Computed values

- a-HfO2 with an OH site density of 6.7 sites/nm², reaction [C3H3N2]H* + Hf(NMe2)4 → [C3H3N2]Hf(NMe2)3* + HNMe2 (Hf(NMe2)4 = tetrakis(dimethylamido)hafnium) at a full inhibitor layer of imidazole (bound by imidazole + OH* → C3H3N2* + H2O; 3.3 per nm²), less one molecule per cell,, in-plane cell area 1.19 nm²: rev-vdW-DF2//r²SCAN+rVV10 (remark: not checked against measurements; an unconfirmed saddle; one patch of a glass that a learned potential made; other bonds change too) transition-state energy relative to the separated reactants -1.07 eV, barrier height measured from the adsorbed state -0.02 eV
- clean (110) facet of W, reaction LaCp3 → C15H14La* + H* (by C-H scission; LaCp3 = tris(cyclopentadienyl)lanthanum) at a full inhibitor layer of butanethiol (bound by BuSH → C4H9S* + ½ H2; 6.1 per nm²), in-plane cell area 1.48 nm²: optB88-vdW//r²SCAN+rVV10 (remark: not checked against measurements; from a constrained structure, not a true saddle; the inhibitors move aside, over an unknown barrier) transition-state energy relative to the separated reactants 6.96 eV, barrier height measured from the adsorbed state 7.77 eV, transition-state destabilization by the inhibitor (positive if raised), inhibited minus uninhibited surface at their respective best sites 9.66 eV
- clean (0001) facet of Ru, reaction Ru(acac)3 → Ru(acac)2* + acac* (Ru(acac)3 = tris(acetylacetonato)ruthenium), in-plane cell area 1.57 nm²: rev-vdW-DF2//r²SCAN+rVV10 (remark: r2SCAN+rVV10 missed its lab check on barriers; a higher saddle may lie on the way) transition-state energy relative to the separated reactants -3.12 eV
- clean TiN(100) surface, reaction [C6H5N]H* + LaCp3 → [C6H5N]La(C5H5)2* + CpH (LaCp3 = tris(cyclopentadienyl)lanthanum) at a full inhibitor layer of aniline (bound by aniline → C6H6N* + ½ H2; 4.5 per nm²), less one molecule per cell,, in-plane cell area 1.78 nm²: rev-vdW-DF2//r²SCAN+rVV10 (remark: not checked against measurements; from a constrained structure, not a true saddle) transition-state energy relative to the separated reactants 2.24 eV, barrier height measured from the adsorbed state 3.09 eV
- a-SiO2 with an OH site density of 4.1 sites/nm², reaction O-H* + MoCl5 → O-MoCl4* + HCl at a full inhibitor layer of benzoic acid (bound by PhCOOH + OH* → C7H5O2* + H2O; 3.4 per nm²), less one molecule per cell,, in-plane cell area 1.45 nm²: HSE06-D3(BJ)//r²SCAN+rVV10 (remark: not checked against measurements; one patch of a glass that a learned potential made; the slab has a lower form) transition-state energy relative to the separated reactants 0.36 eV, barrier height measured from the adsorbed state 1.78 eV, transition-state destabilization by the inhibitor (positive if raised), inhibited minus uninhibited surface at their respective best sites 0.87 eV, reaction energy from the separated reactants to the adsorbed products -0.03 eV, reaction energy from the separated reactants to the separated products -0.07 eV
- bare Cu(111), reaction [C2H3O2]* + Ru(PhEt)(Et-chd) → [C2H3O2]Ru(PhEt)* + Et-chd (Ru(PhEt)(Et-chd) = (1-ethyl-1,4-cyclohexadiene)(ethylbenzene)ruthenium) at a full inhibitor layer of acetic acid (bound by AcOH → C2H3O2* + ½ H2; 6.7 per nm²), less one molecule per cell,, 1.48 nm² cell: optB88-vdW//r²SCAN+rVV10 (remark: not checked against measurements; from a constrained structure, not a true saddle; the products lie above the transition state) transition-state energy relative to the separated reactants 0.49 eV
- a-Si3N4 with 4.3 F/nm² and 4.3 NH/nm², reaction N-H* + Ru(EtCp)2 → N-Ru(EtCp)* + EtCpH (Ru(EtCp)2 = bis(ethylcyclopentadienyl)ruthenium), in-plane cell area 1.16 nm²: optB88-vdW//r²SCAN+rVV10 (remark: r2SCAN+rVV10 missed its lab check on barriers; its edge-sharing tetrahedra may be unusually reactive; one patch of a glass that a learned potential made; the slab has a lower form) transition-state energy relative to the separated reactants 1.37 eV
- silicon (100)-(2×1) surface in which every dimer carries one NH2 group and one hydrogen atom (NH2 always on the same side of the row), reaction [C4H9S]* + MoCl5 → Cl* + [C4H9S]MoCl4 at a full inhibitor layer of butanethiol (bound by BuSH + NH2* → C4H9S* + NH3; 3.4 per nm²), less one molecule per cell,, in-plane cell area 1.18 nm²: rev-vdW-DF2//r²SCAN+rVV10 (remark: not checked against measurements; an unconfirmed saddle) transition-state energy relative to the separated reactants -0.17 eV, barrier height measured from the adsorbed state 0.95 eV
- clean (110) facet of Mo, reaction MoCl5 → MoCl4* + Cl* at a full inhibitor layer of FC6H4NH2 (bound by FC6H4NH2 → C6H5NF* + ½ H2; 2.6 per nm²), less one molecule per cell,, in-plane cell area 1.54 nm²: rev-vdW-DF2//r²SCAN+rVV10 (remark: not checked against measurements; its electronic state is in doubt) transition-state energy relative to the separated reactants -4.42 eV, barrier height measured from the adsorbed state 0.34 eV